compound  symmetry  functional  G0W0/r2SCAN relative band narrowing at E$_F$ [%]  width of the occupied bands in r²SCAN-based single-shot GW [eV]  quasiparticle residue Z$_F$ at the Fermi surface in G₀W₀ starting from r2SCAN
ZrTi2  P6/mmm  G0W0@r2SCAN  9  6.19  0.65
HfBeSi  P6$_3$/mmc, #194  G0W0@r2SCAN  0.00  7.34  0.742
BaSn$_2$Bi  Cm, #8  G0W0@r2SCAN  1  4.40  0.733
1T-lithium titanium disulfide  -  G0W0@r2SCAN  10  6.97  0.545